Calculated properties

1. orthorhombic MnCu$_2$ (space group Pnma, orthorhombic): SevenNet-0 (machine-learned potential) (remark: doubtful: it relaxed to a cell whose proportions differ from the given one's by over 8%) lowest optical phonon at the zone centre (negative if imaginary) 27.97 cm⁻¹